formula  space group  system  method  remark  result  measured
Zn2MgO3  #156  -  PET-OMAD-S+D3(BJ) (machine-learned potential)  -  volume 12 Å³ per atom  -
CuTiAs  #194  -  DFT (PBEsol)  -  density of states within about 0.2 eV of the Fermi level 0.457 states/eV per atom  -
SrPbCd4O6  Cmmm  -  DFT (PBE)  doubtful: the gap is so narrow that the bands may be inverted  hole mass (harmonic mean over directions) 0.778 m_e  -
TiTaS2Se2  #12  -  PBE+D3(BJ)  -  density of states within about 0.2 eV of the Fermi level 0.423 states/eV per atom  -
AlHf2NbO8  I-4  -  PET-OMat-S (machine-learned potential)  -  volume 11 Å³ per atom  -
MgAs2O6  #113  -  MACE-MPA-0 (machine-learned potential)  -  shear modulus (Hill average) 81.69 GPa; Young's modulus (Hill average) 205.5 GPa; energy relative to the P42/mnm order 64.09 meV/atom; Poisson's ratio (Hill average) 0.258; longitudinal speed of sound in a polycrystal 7.191 km/s; transverse speed of sound in a polycrystal 4.109 km/s  -
C15 Fe2Zr  -  -1.5% uniaxial strain along [110]  DFT (PBE)  -  magnetic moment 1.0 μB per atom  unstrained Fe2Zr (cubic Laves, Fd-3m): saturation moment per atom = 1.04 μB (polycrystal, 4.2 K, saturation magnetization)
Ti3LaBa2O8  #123  -  rSCAN  doubtful: it includes the strain energy of another functional's geometry  formation energy -3.3 eV per atom  -
Co7Mo3W3  #160  -  MACE-MPA-0 (machine-learned potential)  -  volume 13 Å³ per atom  -
zirconium(IV) sulfide  #225  -  GFN1-xTB (tight binding)  -  volume 20 Å³ per atom  -
Al2GaIn3N6  #156  -  DFT (PBE)  doubtful: it includes the strain energy of another functional's geometry  formation energy -0.3 eV per atom  -
hafnium(IV) telluride  #164  -  DFT (LDA)  -  volume 28 Å³ per atom  -